oxygen vacancy with incorporated selenium near the interface between amorphous SiO₂ and the amorphous InGaZnO₄ beneath it, 1.3 Å from interface 1 on the amorphous InGaZnO₄ side
functional: HSE06
remark: one site in one model; a metastable level; includes a wider rearrangement of the stack; this method missed its lab check
transition level above valence band of amorphous InGaZnO4 (+3/+2): 1.34 eV
transition level above valence band of amorphous InGaZnO4 (+1/0): 1.59 eV

interstitial F atom in the vicinity of the a-Al₂O₃/a-InGaZnO₄ interface, 0.2 Å inside a-Al₂O₃ from interface 1, Al coordination number 2 (q = +1) and 3 (q = -1)
functional: TASK
remark: one site in one model; one charge is only metastable; the glass itself may hold the carrier; includes a wider rearrangement of the stack; the same calculation in HSE06 missed its lab check
transition level above valence band of amorphous InGaZnO4 (0/-1): -0.14 eV